| Compound | Case | Functional | Remark | Result |
|---|---|---|---|---|
| isolated slab with 6 metal-atom layers built from bulk ferroelectric Pca21 ZrO2 in the (001) orientation | bulk P ∥ c, 1×2 cell, 3 × [F⁻(ads) on the +P face, substitutional F_O on the −P face] per 53 Å² cell | PBEsol on r2SCAN+rVV10 geometries | not checked against measurements; includes the effect of the field from its faces' net charge | area-normalized excess energy ΔE/2A (average of both faces, relative to the crystal and free HF and H2O at 0 K) 0.432 J/m^2; total energy referenced to the monoclinic (P21/c) bulk crystal and isolated HF and H2O at T = 0 K 172.2 meV per cation |
| a free-standing (110) film of 8 cation layers cut from cubic (Fm-3m) HfO2 | with 3 H2O taken up on each face per 36 Å² cell | r2SCAN+rVV10 | not checked against measurements; the film left that phase as it relaxed, and what it became depends on the search | surface excess energy per unit area relative to the parent crystal and gaseous H2O at 0 K, averaged over both sides -0.768 J/m^2; energy with respect to the bulk monoclinic (P21/c) phase and isolated H2O at 0 K -12.2 meV per cation |
| vacuum-separated Hf0.5Zr0.5O2 (101) slab containing 3 cation planes and constructed from the nonpolar orthorhombic structure (space group Pbcn) | indexed with a = 4.9 Å, b = 5.7 Å, c = 5.2 Å, alternating Hf/Zr layers, no adsorbates | r2SCAN on r2SCAN+rVV10 geometries | not checked against measurements; the film left that phase as it relaxed, and what it became depends on the search | slab energy in excess of the bulk crystal divided by the total area of both surfaces 1.305 J/m^2; total energy relative to the bulk m-phase (P21/c) 1218.0 meV per cation; absolute electrostatic potential energy difference between the vacuum regions on either side of the slab 0.03 eV |